Computed values

compound & symmetry & system & theory & remark & work function [eV] \\
\hline
LaZr8 & I4/mmm & (001) surface, 4.5 Å film & TASK & - & 3.17 \\
MnNi5 intermetallic & Cmmm & (010) surface plane, thickness t = 20.9 Å & DFT-LDA & - & 4.87 \\
D019 La3Al & - & (0001) surface plane, thickness t = 10.7 Å & r²SCAN+SOC & - & 3.21 \\
CaYPt2 & Amm2 & (010) surface, 9.6 Å film & r²SCAN & - & 3.44 \\
LaScPd2Ga2 intermetallic & - & (10-10) surface slab, thickness ≈ 12 Å, Al substituted for the outermost Ga & GGA-PBEsol & - & 4.38 \\
SrIr2As2 (strontium iridium arsenide) & I4/mmm & (100) surface plane, thickness t = 4.0 Å & r²SCAN+SOC & - & 4.59 \\
MgZr4Rh5 intermetallic & P4/mmm & (110) surface plane, thickness t = 9.2 Å & GGA-PBEsol & - & 4.03 \\
Si2Te3 & P-31m & 2D sheet, 1-layer & r²SCAN+rVV10 & - & 4.78 \\
CaBi intermetallic & P4/mmm & (110) surface plane, thickness t = 13.1 Å & r²SCAN+D3(BJ) & - & 3.64 \\
Y2Ag2Sn intermetallic & P4/mbm & (100) surface plane, thickness t = 3.8 Å & HSE & - & 3.62 \\
Y2Cu2Ga & Immm & (100) surface, 8.2 Å film & r²SCAN+SOC & - & 3.58 \\
Ca2VIr3 intermetallic & P63/mmc & (10-10) surface plane, thickness t = 9.5 Å & r²SCAN & - & 3.05 \\
Ba2PdAu6Si (barium palladium gold silicide) & R-3m & (10-10) surface plane, thickness t = 7.6 Å & GGA-PBEsol & - & 4.07 \\
Sb4Se3Te3 & - & neutral Sb vacancy (site 1 of 4) in a sheet, 20-atom cell & r²SCAN+D4 & doubtful & 4.55 \\
Co2Pt2Ni3 intermetallic & R-3m & (11-20) surface plane, thickness t = 6.5 Å & GGA-PBEsol & - & 4.84 \\
CoNiCu2 intermetallic & R3m & (11-20) surface plane, thickness t = 6.2 Å & GGA-PBEsol & - & 4.56 \\